Calculated properties

- InGaZnO4 in a low-density amorphous state at 5.24 g/cm³, O atom (bonded to 2 In and 1 Ga; 3.93 Å from the defect) at interstitial H (charge +1; as a hydroxyl; nearest metals In at 2.6 Å, In at 2.7 Å, In at 2.7 Å, Zn at 2.7 Å and Zn at 3.6 Å): LAK on r2SCAN geometries (remark: such values missed their lab check; a learned potential made the glass) ¹⁷O quadrupole coupling constant (C_Q) 3.92 MHz